r2SCAN run on CaRuPd2Ga4 (R-3m, rhombohedral) finished: σ_abs/V for a small spherical nanoparticle in water at λ = 400–700 nm = 19 μm²/μm³, σ_abs/V for a small spherical nanoparticle in water at λ = 700–1350 nm = 6.4 μm²/μm³
r2SCAN+rVV10 run on Pd4SnTe5 (C2/m, monoclinic) finished: σ_abs/V for a small spherical nanoparticle in water at λ = 400–700 nm = 19 μm²/μm³, σ_abs/V for a small spherical nanoparticle in water at λ = 700–1350 nm = 4.8 μm²/μm³
r2SCAN run on Ca2Ir7Al12 (P-6, hexagonal) finished: σ_abs/V for a small spherical nanoparticle in water at λ = 400–700 nm = 18 μm²/μm³, σ_abs/V for a small spherical nanoparticle in water at λ = 700–1350 nm = 5.6 μm²/μm³
r2SCAN run on VRhAl5 (P4/mmm, tetragonal) finished: σ_abs/V for a small spherical nanoparticle in water at λ = 400–700 nm = 14 μm²/μm³, σ_abs/V for a small spherical nanoparticle in water at λ = 700–1350 nm = 6.8 μm²/μm³
r2SCAN run on SrTaRh2 (P4/mmm, tetragonal) finished: σ_abs/V for a small spherical nanoparticle in water at λ = 400–700 nm = 15 μm²/μm³, σ_abs/V for a small spherical nanoparticle in water at λ = 700–1350 nm = 6.0 μm²/μm³
r2SCAN run on Au2Sn (Pnma, orthorhombic) finished: σ_abs/V for a small spherical nanoparticle in water at λ = 400–700 nm = 11 μm²/μm³, σ_abs/V for a small spherical nanoparticle in water at λ = 700–1350 nm = 2.4 μm²/μm³
r2SCAN run on Li3Au3Zn2 (Immm, orthorhombic) finished: σ_abs/V for a small spherical nanoparticle in water at λ = 400–700 nm = 19 μm²/μm³, σ_abs/V for a small spherical nanoparticle in water at λ = 700–1350 nm = 2.7 μm²/μm³
r2SCAN run on LaNi2Al (R-3m, rhombohedral) finished: σ_abs/V for a small spherical nanoparticle in water at λ = 400–700 nm = 20 μm²/μm³, σ_abs/V for a small spherical nanoparticle in water at λ = 700–1350 nm = 5.3 μm²/μm³
r2SCAN run on HoCuPb (P63mc) finished: σ_abs/V for a small spherical nanoparticle in water at λ = 400–700 nm = 12 μm²/μm³, σ_abs/V for a small spherical nanoparticle in water at λ = 700–1350 nm = 2.6 μm²/μm³
r2SCAN+rVV10 run on BaRhGa (P4/nmm, tetragonal) finished: σ_abs/V for a small spherical nanoparticle in water at λ = 400–700 nm = 20 μm²/μm³, σ_abs/V for a small spherical nanoparticle in water at λ = 700–1350 nm = 5.6 μm²/μm³
r2SCAN run on Nb2Rh2In (P4/mbm, tetragonal) finished: σ_abs/V for a small spherical nanoparticle in water at λ = 400–700 nm = 10 μm²/μm³, σ_abs/V for a small spherical nanoparticle in water at λ = 700–1350 nm = 3.4 μm²/μm³
r2SCAN run on Ba2AuSi2 (C2/m, monoclinic) finished: σ_abs/V for a small spherical nanoparticle in water at λ = 400–700 nm = 16 μm²/μm³, σ_abs/V for a small spherical nanoparticle in water at λ = 700–1350 nm = 5.9 μm²/μm³
r2SCAN run on HfPdGa2 (P4/mmm, tetragonal) finished: σ_abs/V for a small spherical nanoparticle in water at λ = 400–700 nm = 16 μm²/μm³, σ_abs/V for a small spherical nanoparticle in water at λ = 700–1350 nm = 5.9 μm²/μm³
r2SCAN+rVV10 run on ZnSiP (Cm, monoclinic) finished: σ_abs/V for a small spherical nanoparticle in water at λ = 400–700 nm = 2.7 μm²/μm³, σ_abs/V for a small spherical nanoparticle in water at λ = 700–1350 nm = 0.50 μm²/μm³
r2SCAN run on Ba2MgAgAu (P4/nmm, tetragonal) finished: σ_abs/V for a small spherical nanoparticle in water at λ = 400–700 nm = 63 μm²/μm³, σ_abs/V for a small spherical nanoparticle in water at λ = 700–1350 nm = 5.3 μm²/μm³
r2SCAN+rVV10 run on Ni2PtTe6 (C2/m, monoclinic) finished: σ_abs/V for a small spherical nanoparticle in water at λ = 400–700 nm = 18 μm²/μm³, σ_abs/V for a small spherical nanoparticle in water at λ = 700–1350 nm = 4.1 μm²/μm³
r2SCAN run on Sc6MnAl2 (P-62m, hexagonal) finished: σ_abs/V for a small spherical nanoparticle in water at λ = 400–700 nm = 21 μm²/μm³, σ_abs/V for a small spherical nanoparticle in water at λ = 700–1350 nm = 6.4 μm²/μm³
r2SCAN run on LiBa2AlSi2 (Ibam, orthorhombic) finished: σ_abs/V for a small spherical nanoparticle in water at λ = 400–700 nm = 11 μm²/μm³, σ_abs/V for a small spherical nanoparticle in water at λ = 700–1350 nm = 2.6 μm²/μm³
r2SCAN run on alpha-copper indium selenide finished: σ_abs/V for a small spherical nanoparticle in water at λ = 400–700 nm = 11 μm²/μm³, σ_abs/V for a small spherical nanoparticle in water at λ = 700–1350 nm = 2.5 μm²/μm³
r2SCAN run on ScAg5Zn6 (Immm, orthorhombic) finished: σ_abs/V for a small spherical nanoparticle in water at λ = 400–700 nm = 14 μm²/μm³, σ_abs/V for a small spherical nanoparticle in water at λ = 700–1350 nm = 2.7 μm²/μm³
r2SCAN run on Zr2TiIr9 (P4/mmm, tetragonal) finished: σ_abs/V for a small spherical nanoparticle in water at λ = 400–700 nm = 8.2 μm²/μm³, σ_abs/V for a small spherical nanoparticle in water at λ = 700–1350 nm = 4.9 μm²/μm³
r2SCAN run on CrNi9Al2 (P4/mmm, tetragonal) finished: σ_abs/V for a small spherical nanoparticle in water at λ = 400–700 nm = 13 μm²/μm³, σ_abs/V for a small spherical nanoparticle in water at λ = 700–1350 nm = 2.6 μm²/μm³
r2SCAN run on Sc4GaN2S (P-6m2, hexagonal) finished: σ_abs/V for a small spherical nanoparticle in water at λ = 400–700 nm = 22 μm²/μm³, σ_abs/V for a small spherical nanoparticle in water at λ = 700–1350 nm = 7.9 μm²/μm³
r2SCAN run on ZrCu6Zn6 (Immm, orthorhombic) finished: σ_abs/V for a small spherical nanoparticle in water at λ = 400–700 nm = 21 μm²/μm³, σ_abs/V for a small spherical nanoparticle in water at λ = 700–1350 nm = 3.0 μm²/μm³
r2SCAN run on Ca2AgIn5 (Cmcm) finished: σ_abs/V for a small spherical nanoparticle in water at λ = 400–700 nm = 12 μm²/μm³, σ_abs/V for a small spherical nanoparticle in water at λ = 700–1350 nm = 3.6 μm²/μm³
r2SCAN run on Ca2Pt3GaAl4 (P-4m2, tetragonal) finished: σ_abs/V for a small spherical nanoparticle in water at λ = 400–700 nm = 27 μm²/μm³, σ_abs/V for a small spherical nanoparticle in water at λ = 700–1350 nm = 4.1 μm²/μm³
r2SCAN run on ScZr4Zn5 (P4/mmm, tetragonal) finished: σ_abs/V for a small spherical nanoparticle in water at λ = 400–700 nm = 13 μm²/μm³, σ_abs/V for a small spherical nanoparticle in water at λ = 700–1350 nm = 4.7 μm²/μm³
r2SCAN run on SrMnNiP2 (I-4m2, tetragonal) finished: σ_abs/V for a small spherical nanoparticle in water at λ = 400–700 nm = 20 μm²/μm³, σ_abs/V for a small spherical nanoparticle in water at λ = 700–1350 nm = 11 μm²/μm³
r2SCAN run on SrYMg2 (P4/mmm) finished: σ_abs/V for a small spherical nanoparticle in water at λ = 400–700 nm = 26 μm²/μm³, σ_abs/V for a small spherical nanoparticle in water at λ = 700–1350 nm = 8.2 μm²/μm³
r2SCAN run on Ag7Ga5 (C2/m, monoclinic) finished: σ_abs/V for a small spherical nanoparticle in water at λ = 400–700 nm = 11 μm²/μm³, σ_abs/V for a small spherical nanoparticle in water at λ = 700–1350 nm = 2.3 μm²/μm³
r2SCAN run on Zr2PtAl2 (P4/mbm, tetragonal) finished: σ_abs/V for a small spherical nanoparticle in water at λ = 400–700 nm = 13 μm²/μm³, σ_abs/V for a small spherical nanoparticle in water at λ = 700–1350 nm = 3.7 μm²/μm³
r2SCAN run on CaLaMg2Ge2 (P-3m1, trigonal) finished: σ_abs/V for a small spherical nanoparticle in water at λ = 400–700 nm = 13 μm²/μm³, σ_abs/V for a small spherical nanoparticle in water at λ = 700–1350 nm = 5.5 μm²/μm³